According to r²SCAN+rVV10, polar orthorhombic HfO2 (space group 29) with cation-site Ca at 3.12% and compensating O vacancies on 1.56% of the O sublattice (film constrained in plane to the (001) net of the polar phase, biaxially strained by +1%, own lowest-energy orientation, alloy modeled by one Hf31CaO63 SQS) has an effective CN of Ca of 5.9, a d_mean(Ca), bond length of 2.299 Å, an effective CN of Hf of 6.6, a d_mean(Hf), bond length of 2.131 Å, an effective CN of O of 3.4 and a d_mean(O), bond length of 2.133 Å.

At the r²SCAN+rVV10 level, polar orthorhombic (Pca21) ZrO2 with Ca on 3.12% of the cation sites and compensating vacancies on 1.56% of the O sites ((001) film at -2% biaxial strain, one quasi-random Zr31CaO63 cell) shows an effective CN of Ca of 5.9, a d_mean(Ca), bond length of 2.279 Å, an effective CN of Zr of 6.7, a d_mean(Zr), bond length of 2.128 Å, an effective CN of O of 3.4 and a d_mean(O), bond length of 2.128 Å.

According to r²SCAN+rVV10, polar orthorhombic Hf0.5Zr0.5O2 (space group 29) with cation-site Ca at 3.12% and compensating O vacancies on 1.56% of the O sublattice ((001) layer biaxially strained by +2%, one Zr16Hf15CaO63 quasirandom cell, no configurational averaging) has an effective CN of Ca of 5.9, a d_mean(Ca), bond length of 2.321 Å, an effective CN of Hf of 6.5, a d_mean(Hf), bond length of 2.139 Å, an effective CN of Zr of 6.5 and a d_mean(Zr), bond length of 2.154 Å.